DFT results

* Hg2Tl4SeS in P2/m: DFT-r2SCAN (remark: without LO-TO splitting) top zone-centre optical mode 160 1/cm